DFT results

r²SCAN+rVV10 predicts that ordered Na<sub>0.5</sub>Li<sub>1.5</sub>ZnI<sub>4</sub> [R-3m, #166] has a largest Brillouin figure n⁷p²/ρv of 405.2 10⁻⁹ m² s/kg, a change of the mean refractive index with pressure of 27.56 10⁻³ per GPa, a largest stress-optic coefficient of 25.5 per TPa and a largest acousto-optic figure of merit for longitudinal sound of 25.8 10⁻¹⁵ s³/kg.
r²SCAN+rVV10 predicts that BaY<sub>2</sub>Si<sub>2</sub>O<sub>7</sub>F<sub>2</sub> [P-1, #2] has a largest Brillouin figure n⁷p²/ρv of 70.4 10⁻⁹ m² s/kg, a change of the mean refractive index with pressure of 3.32 10⁻³ per GPa, a largest stress-optic coefficient of 4.3 per TPa and a largest acousto-optic figure of merit for longitudinal sound of 1.47 10⁻¹⁵ s³/kg.
r²SCAN+rVV10 predicts that zincblende BAs has a largest Brillouin figure n⁷p²/ρv of 49.6 10⁻⁹ m² s/kg, a change of the mean refractive index with pressure of -4.09 10⁻³ per GPa, a largest stress-optic coefficient of 12.4 per TPa and a largest acousto-optic figure of merit for longitudinal sound of 10.73 10⁻¹⁵ s³/kg.
r²SCAN+rVV10 predicts that CsAgCdS<sub>2</sub> [Cmme, #67] has a largest Brillouin figure n⁷p²/ρv of 927.5 10⁻⁹ m² s/kg, a change of the mean refractive index with pressure of 34.44 10⁻³ per GPa, a largest stress-optic coefficient of 21.85 per TPa and a largest acousto-optic figure of merit for longitudinal sound of 57.4 10⁻¹⁵ s³/kg.
r²SCAN+rVV10 predicts that RbPbCl<sub>3</sub> [Cmcm, #63] has a largest Brillouin figure n⁷p²/ρv of 667 10⁻⁹ m² s/kg, a change of the mean refractive index with pressure of 34.65 10⁻³ per GPa, a largest stress-optic coefficient of 64.9 per TPa and a largest acousto-optic figure of merit for longitudinal sound of 67.4 10⁻¹⁵ s³/kg.
r²SCAN+rVV10 gives Cs<sub>2</sub>KCuO<sub>2</sub> [P4<sub>2</sub>/mnm, #136] a largest Brillouin figure n⁷p²/ρv of 217.1 10⁻⁹ m² s/kg, a change of the mean refractive index with pressure of 16.23 10⁻³ per GPa, a largest stress-optic coefficient of 17.1 per TPa and a largest acousto-optic figure of merit for longitudinal sound of 15.53 10⁻¹⁵ s³/kg.
r²SCAN+rVV10 gives SrSbO2Cl [Cmcm] a largest Brillouin figure n⁷p²/ρv of 245.8 10⁻⁹ m² s/kg, a change of the mean refractive index with pressure of 10.47 10⁻³ per GPa, a largest stress-optic coefficient of 7.22 per TPa and a largest acousto-optic figure of merit for longitudinal sound of 9.30 10⁻¹⁵ s³/kg.
r²SCAN+rVV10 gives LiCdInSe<sub>3</sub> [Cm, #8] a largest Brillouin figure n⁷p²/ρv of 219 10⁻⁹ m² s/kg, a change of the mean refractive index with pressure of 6.54 10⁻³ per GPa, a largest stress-optic coefficient of 27.97 per TPa and a largest acousto-optic figure of merit for longitudinal sound of 7.83 10⁻¹⁵ s³/kg.
r²SCAN+rVV10 predicts that RbBrClF [Cm] has a largest Brillouin figure n⁷p²/ρv of 1293.6 10⁻⁹ m² s/kg.
r²SCAN+rVV10 gives Sn<sub>2</sub>ClF<sub>3</sub> [P2<sub>1</sub>3, #198] a largest Brillouin figure n⁷p²/ρv of 351 10⁻⁹ m² s/kg, a change of the mean refractive index with pressure of 36.18 10⁻³ per GPa, a largest stress-optic coefficient of 42.08 per TPa and a largest acousto-optic figure of merit for longitudinal sound of 71.9 10⁻¹⁵ s³/kg.
r²SCAN+rVV10 predicts that Cs<sub>2</sub>MoS<sub>4</sub> [Pnma, #62] has a largest Brillouin figure n⁷p²/ρv of 1214.3 10⁻⁹ m² s/kg, a change of the mean refractive index with pressure of 69.85 10⁻³ per GPa, a largest stress-optic coefficient of 45.29 per TPa and a largest acousto-optic figure of merit for longitudinal sound of 163.8 10⁻¹⁵ s³/kg.
r²SCAN+rVV10 gives RbInSi<sub>2</sub>S<sub>6</sub> [P1, #1] a largest Brillouin figure n⁷p²/ρv of 850.8 10⁻⁹ m² s/kg, a change of the mean refractive index with pressure of 31.93 10⁻³ per GPa, a largest stress-optic coefficient of 44.1 per TPa and a largest acousto-optic figure of merit for longitudinal sound of 29.54 10⁻¹⁵ s³/kg.